Bi2OSe2 (P4/nmm) (temperature: 600, carriers: electrons, doping: 19) was studied in phonons at Γ and the response to a field (r²SCAN+rVV10), where its effective phonon energy for polar optical scattering equals 21 meV.
SrB2S4 (P21/c) was studied in DFT (r2SCAN), where its K0 equals 51 GPa.
olivine-type MnCaGeO₄ was studied in r²SCAN+U, where its cell volume per atom equals 13.5 Å³ per atom.
double perovskite CoCa₂TeO₆ was studied in Boltzmann equation in r²SCAN+U, where its off-diagonal share of the phonon thermal conductivity at room temperature in an r2SCAN+U BTE calculation equals 9.33 % and its mean phonon Γ/ω (r2SCAN+U, 300 K) equals 2.1 %.
A (150)-oriented surface of orthorhombic NbTaB (Cmcm, #63) was studied in r²SCAN+rVV10, where its WF equals 4.74 eV.
Within r²SCAN+rVV10, tetragonal La₂CaSe₄ (I4̄2d, #122) is found to have a magnetic moment of 0.00 Bohr magnetons per atom.
orthorhombic ordered Mg₀.₂₅Cd₀.₅Zn₀.₂₅O (Imma, #74) was studied in DFT (r2SCAN), where its shear modulus G equals 65 GPa and its modulus of elasticity equals 172 GPa.
Within Boltzmann equation in PET-MAD, on a structure that the potential relaxed and DFT didn't, triclinic Al₂Mg₂CaN₄ (P1, #1) (temperature: 300, grain: 20) is found to have a MLIP-BTE fraction of phonon thermal conductivity arising from intermode tunneling at room temperature of 11.08 %, a 4-phonon scattering normalised by total scattering for heat-transporting modes at room temperature (phonon Boltzmann equation, MLFF) of 12.3 %, a MFP below which phonons contribute 50% of κ_lat at room temperature (ML potential, BTE) of 21.0 nm, a κph(300 K) along a from Boltzmann transport with a machine-learned force field of 4.54 W m⁻¹ K⁻¹, a lattice contribution to the thermal conductivity along b at room temperature (Boltzmann transport, ML interatomic potential) of 5.71 W m⁻¹ K⁻¹ and a lattice thermal conductivity κL in the c direction at room temperature from the phonon BTE with a machine learning interatomic potential of 5.13 W m⁻¹ K⁻¹.
nickeline (NiAs) (P63/mmc) was studied in linear response in r²SCAN, where its electron-phonon coupling parameter λel-ph equals 0.47.
monoclinic Mg₃TeSe₂ (Cc, #9) (temperature: 300, mass of: Mg, mass: 95.2) was studied in Boltzmann equation in r²SCAN+rVV10, with Mg's mass set to 95.2, where its relative coherence contribution to the lattice thermal conductivity at room temperature (BTE, r2SCAN, one element's mass changed) equals 2.54 %, its r2SCAN BTE 4ph share of heat-carrying phonon scattering at room temperature with mass substitution on one element equals 12.9 %, its phonon mean free path at 50% cumulative lattice thermal conductivity at room temperature (BTE, r2SCAN, one element's mass changed) equals 85.7 nm, its lattice thermal conductivity along the a axis at room temperature from the Boltzmann transport equation in r2SCAN with the atomic mass of one element changed equals 7.00 W m⁻¹ K⁻¹, its r2SCAN lattice thermal conductivity κ_lat in the b direction at room temperature from the Boltzmann transport equation with one element's mass altered equals 6.24 W m⁻¹ K⁻¹ and its r²SCAN Boltzmann transport lattice thermal conductivity κ_lat along c at room temperature with an artificial mass for one element equals 7.14 W m⁻¹ K⁻¹.
Within r²SCAN, at 300 K with vibrations, orthorhombic lithium orthozirconate (Cmcm, #63) is found to have a V(300 K) from r2SCAN with phonon contributions of 10.84 Å³ per atom.
rhombohedral Sc₃AsTe₂ (R3̄m, #166) was studied in a calculation of the electrons' pair interaction (RPA screening on LDA's bands), where its Coulomb parameter μ equals 0.37.